Calculations on BiGe4Te5 [Immm] with r2SCAN+rVV10 yield a volume of 28 Å³/atom.
Calculations on Mn3CoNi4 [C2/m] with r²SCAN yield a volume of 12 Å³/atom.